thermal ALD of Mo on Mo(110) from Mo((CH3)3CN)2Cl2, then HI, then H2, doses: 10 Pa for 2 s then 100 Pa for 10 s then 100 Pa for 10 s, with 5 s purges; a mean-field microkinetic model on r2SCAN+rVV10//rev-vdW-DF2 (worse than guessing on published processes) (remark: this model missed its lab check; the model has no sink for the precursor's carbon, so any that stays limits growth; no growth of Mo, with solid MoC favoured; that may be false, as this functional puts deposition too far uphill); net Mo growth per cycle (200 °C) 0.00 atoms/nm²